First-principles data

C (space group Fd-3m, #227), (C_i–As_C) defect complex, charge +2, spin 1/2, about Cs symmetry, nucleus: C with 3 C at 1.52 to 1.53 Å and 1 As at 1.81 Å, 4.11 Å from the atom with the most spin; DD-PBE0 on HSE06 geometries; ¹³C Fermi contact term a 20.2 MHz; ¹³C anisotropic hyperfine parameter b (A∥ = a + 2b) 4.80 MHz; net spin within the atom's Voronoi cell 0.037 electrons
4H-CSi (space group P63mc, #186), defect pair of a vanadium-on-Si substitution and a Be-on-Si substitution, 4H polytype, charge 0, spin 1/2, on the hexagonal site of Si and the quasi-cubic site of Si, about C1 symmetry, nucleus: C with 4 Si at 1.89 to 1.90 Å, 2.97 Å from the atom with the most spin; PBEsol on HSE06 geometries; ¹³C Fermi contact term a 8.05 MHz; ¹³C anisotropic hyperfine parameter b (A∥ = a + 2b) 7.41 MHz; net spin within the atom's Voronoi cell 0.067 electrons